Computed values

## ordered InSe0.5S0.5, point defect Sb(Se) in a sheet, 25% Sb doping
r2SCAN+D4 results
theoretical largest Eg near the Fermi energy: 1.349 eV
theoretical E_LUMO − E_HOMO: 0.000 eV